Calculated properties

We ran DFT (LDA) on LuInTa2O8 (P2) (+3% biaxial strain in the (001) plane) and found that its conduction-band effective mass is 2.19 m₀.